DFT results

compound & space group & theory & result \\
\hline
Pt$_5$Ge$_2$ & P6$_3$cm, no. 185 & DFT-r2SCAN & volume 16 Å³/atom \\
double perovskite La$_2$FeCrO$_6$ & P2$_1$/c, no. 14 & DFT-HSE06 & formation enthalpy -2.9 eV per atom \\